Simulation summary

ordered Ga0.375Al0.625 (#69) was studied in r2SCAN, where its D(EF) equals 0.39 per eV per atom.
V4CTe5 (C2/m) was studied in r²SCAN+rVV10, where its D(EF) equals 0.40 per eV per atom.
Within r2SCAN, YMgAuZn (F-43m) is found to have a D(EF) of 0.48 per eV per atom.
Within r2SCAN, BaYMg6 (#187) is found to have a D(EF) of 0.85 per eV per atom.
AcIrZn (#194) was studied in r2SCAN, where its D(EF) equals 0.56 per eV per atom.
Within r2SCAN, Ti2Co21B6 (Fm-3m) is found to have a D(EF) of 0.79 per eV per atom.
Within r2SCAN, Ba6AuZn2N (P21/c) is found to have a D(EF) of 0.56 per eV per atom.
BaNiZn4 (#71) was studied in r2SCAN, where its D(EF) equals 0.46 per eV per atom.
Within r2SCAN, Hf2FeRu (P4/mmm) is found to have a D(EF) of 0.27 per eV per atom.
Within r2SCAN, AcNiSbH (P3m1) is found to have a D(EF) of 0.45 per eV per atom.
La6Mg2CoRu (#225) was studied in r2SCAN, where its D(EF) equals 1.11 per eV per atom.
Within r2SCAN, Ba2AuZn3Ge4 (#115) is found to have a D(EF) of 0.31 per eV per atom.
EuAg4In8 (#139) was studied in r2SCAN, where its D(EF) equals 0.31 per eV per atom.
Within r2SCAN, TaFeRu2 (Fm-3m) is found to have a D(EF) of 0.24 per eV per atom.
Within r2SCAN, ScRuIrAl (#216) is found to have a D(EF) of 0.63 per eV per atom.
Within r2SCAN, ZrPtGa (#189) is found to have a D(EF) of 0.21 per eV per atom.